Simulation summary

| Compound | Symmetry | Functional | Remark | Formation energy from the elements [eV atom⁻¹] |
|---|---|---|---|---|
| Zn5S4Te | R3m | hybrid DFT (HSE06) | doubtful: it includes the strain energy of another functional's geometry | -0.82 |
| In3SnGe2Sb3 | No. 146 | DFT-PBEsol | - | 0.03 |